## Zr4Ru5Al (P4/mmm)
r²SCAN results
number of 4d electrons per zirconium atom in filled states: 2.9
normalized first moment of the occupied Zr 4d projected density of states about EF: -2.80 eV
number of 4d electrons per ruthenium atom in filled states: 7.4
normalized first moment of the occupied Ru 4d projected density of states about EF: -2.52 eV
number of 3p electrons per aluminum atom in filled states: 2.0
normalized first moment of the occupied Al 3p projected density of states about EF: -3.48 eV

## Sr3Al2SbO9 (P-3m1)
r²SCAN results
K0: 173 GPa

## CaMgRh (Imma)
r²SCAN results
ε1 at 633 nm: -3.9
ε2 at 633 nm: 14

## La3TaO7 (Cmmm)
r2SCAN+SOC results
valence-band spin-splitting energy: 0.00 meV
linear-in-k valence-band spin-splitting parameter: 0.00 eV Å
magnitude of the conduction-band spin splitting: 0.00 meV
conduction-band spin-splitting coefficient α: 0.00 eV Å

## Ba3LuSb3 (C2/c)
r2SCAN+rVV10 results
number of 5p electrons per barium atom in filled states: 6.0
centre of gravity of the occupied Ba 5p states with respect to the top of the valence band: -13.86 eV
number of 5d electrons per lutetium atom in filled states: 2.0
number of 4f electrons per lutetium atom in filled states: 14
centre of gravity of the occupied Lu 4f states with respect to the top of the valence band: -5.48 eV
number of 5s electrons per antimony atom in filled states: 1.7

## La2RhPt6B (R-3m)
r²SCAN results
number of 5d electrons per platinum atom in filled states: 8.9
normalized first moment of the occupied Pt 5d projected density of states about EF: -3.39 eV
number of 2p electrons per boron atom in filled states: 2.6
normalized first moment of the occupied B 2p projected density of states about EF: -5.45 eV

## MgZr3O (Pm-3m)
r²SCAN results
K0: 123 GPa

## RbCuPS4 (I4/mcm)
HSE results
max abs(m) in Cu atomic spheres: 0.46 μB

## La2FeRh3As4 (P-4m2)
r²SCAN results
partial DOS of La 5d states at EF per eV and La atom: 0.39
partial DOS of La 4f states at EF per eV and La atom: 0.066
partial DOS of Fe 3d states at EF per eV and Fe atom: 0.88
partial DOS of Rh 4d states at EF per eV and Rh atom: 0.40
partial DOS of As 4s states at EF per eV and As atom: 0.034
partial DOS of As 4p states at EF per eV and As atom: 0.20

## HT-TiPtGe
r²SCAN results
G: 80.2 GPa
elastic modulus (E): 210 GPa
Poisson ratio (ν): 0.31
crystallographic density Dx: 11.2 g/cm³
bulk modulus: 185 GPa
universal anisotropy index A^U: 0.14

## ErPtZn (Pnma)
r²SCAN results
C11: 162 GPa
C12: 113 GPa
C13: 76.1 GPa
C22: 142 GPa
C23: 114 GPa
C33: 168 GPa

## Sc4CuZn2Al (R-3m)
r²SCAN results
plasma frequency: 3.74 eV
rms electron group velocity at EF: 4.01 ×10⁵ m/s
resistivity–mean free path product (ρλ): 15.0 ×10⁻¹⁶ Ω m²
ħω_p,min: 3.70 eV
ħω_p (max): 3.75 eV
resistivity–mean free path product along the best axis: 14.8 ×10⁻¹⁶ Ω m²